First-principles data

Ba(N3)Cl in P21/m by DFT-r2SCAN -> average Bader charge of Ba 1.64 e, average Bader charge of N -0.28 e, average Bader charge of Cl -0.80 e
tetragonal Mn4Ir2GaSi in P-4m2 by DFT-r2SCAN -> average Bader charge of Mn 0.63 e, average Bader charge of Ir -1.44 e, average Bader charge of Ga 0.21 e, average Bader charge of Si 0.18 e
tetragonal Sc6FeCo in I4/mmm by DFT-r2SCAN -> ρλ along the worst axis 32.4 ×10⁻¹⁶ Ω m², charge-current spin polarization P_j 87 %
tetragonal SrLa2Cu2 in P4/mbm by DFT-r2SCAN -> L* value 80, a* -2, CIELAB b* 6, chroma (C*_ab) 6